- InAlI4 [P21/m]: r²SCAN+rVV10 effective mass of holes in the b direction 0.61 m0, valence-band hole effective mass at an angle of 2° to a 0.98 m0, effective hole mass along a direction tilted 2° from the normal to the a–b plane 5.8 m0
- RaMn2As2 [I4/mmm]: r²SCAN+rVV10 maximum local spin magnetic moment μ_spin within a sphere 3.94 Bohr magnetons
- Zr5PdSb3 [P63/mcm]: DFT-r2SCAN DOS(E_F) 0.60 per eV per atom
- Hf3C2N [P-3m1]: DFT-r2SCAN orbital-resolved DOS at E_F for Hf 5d (eV⁻¹ per Hf atom) 0.20, orbital-resolved DOS at E_F for C 2p (eV⁻¹ per C atom) 0.081, orbital-resolved DOS at E_F for N 2p (eV⁻¹ per N atom) 0.077
- Ta4NbMo [C2/m]: DFT-r2SCAN small-sphere absorption in water over the 400–700 nm range 13 μm²/μm³, small-sphere absorption in water over the 700–1350 nm range 5.2 μm²/μm³
- Hf2Ni9As [P4/mmm]: DFT-r2SCAN formation enthalpy -0.35 eV/atom
- KNaNp2Br8 [P-1]: r²SCAN+rVV10 magnitude of the spin contribution to the neptunium magnetic moment in the presence of SOC 3.61 Bohr magnetons, net spin magnetisation including spin-orbit coupling 7.76 μB per formula unit
- CsSnI2Br perovskite [P4/mmm]: r²SCAN+rVV10 size of the Br NMR quadrupolar coupling C_Q 191 MHz, maximum bromine nuclear quadrupole resonance (NQR) frequency 95.5 MHz
- Sr3Ag2In4 [C2/m]: DFT-r2SCAN n(Ag 4d) per atom summed over filled states 9.8, centroid of the occupied Ag 4d PDOS (E_F = 0) -4.74 eV, n(In 5s) per atom summed over filled states 1.4, centroid of the occupied In 5s PDOS (E_F = 0) -5.35 eV, n(In 5p) per atom summed over filled states 2.7, centroid of the occupied In 5p PDOS (E_F = 0) -1.69 eV
- C6H11NO2 [P-1]: r²SCAN+rVV10 H–N nearest-neighbor distance 1.04 angstrom, C–H nearest-neighbor distance 1.09 angstrom, C–O nearest-neighbor distance 1.26 angstrom
- C16H12BrNO5S [P-1]: r²SCAN+rVV10 volume 10.5 Å³ per atom
- Cs4Pa3Si4O17 [C2/m]: DFT-r2SCAN electric field gradient V_zz at Si 1.98 ×10²¹ V/m², electric field gradient asymmetry η at the silicon nucleus 0.22